DFT results

Task: estimate the r²SCAN+U result for Mn3AsO8 in P63mc.
Answer: NN As–O separation 1.82 Å and NN Mn–O separation 1.88 Å

When Mg2Ge (Fm-3m) is measured, the electron mass is 0.18 m_e (density-of-states).
Q: What does r2SCAN meta-GGA give for antifluorite Mg2Ge in Fm-3m, cubic?
A: The conduction-band effective mass is 0.27 m0.